Simulation summary

r²SCAN run on orthorhombic B6La3Ru8 (Fmmm, #69) finished: electrons per atom (filled shells, B 2p) = 2.3, band centre from the Fermi level (filled shells, B 2p) = -3.46 eV
r²SCAN run on monoclinic Mn8ScZr3 (Cm, #8) finished: elastic constant (C11) = 158 GPa, elastic constant (C12) = 23.6 GPa, elastic constant (C13) = 27.5 GPa, elastic constant (C22) = 195 GPa, elastic constant (C23) = 20.3 GPa, elastic constant (C33) = 176 GPa
r²SCAN+rVV10 run on monoclinic BiF7Tl4 (C2/m, #12) finished: nearest neighbours (Bi–F) = 2.25 Å, nearest neighbours (Tl–F) = 2.42 Å
HSE06 run on rhombohedral Br8CaRb6 (R-3, #148) finished: calculated band gap = 5.39 eV
r²SCAN run on cubic Ga2OTi3 (P4_132, #213) (remark: metallic, and in good metals electrons carry most of the heat) finished: bulk over shear modulus = 1.55, longitudinal sound speed = 6.99 km/s, transverse sound speed = 4.11 km/s, mean sound speed = 4.56 km/s, Debye temperature = 574 K, minimum lattice thermal conductivity = 1.5 W/(m K)
r²SCAN run on CaMgVO4F (C2/c) (remark: elastically unstable) finished: density = 3.34 g/cm³
r²SCAN run on monoclinic Au2La2Pd (C2/m, #12) finished: nearest neighbours (Pd–Au) = 2.74 Å, nearest neighbours (La–Pd) = 3.02 Å
r²SCAN run on CrPd6Au5 (P2/m) finished: states at the Fermi level = 0.72 per eV per atom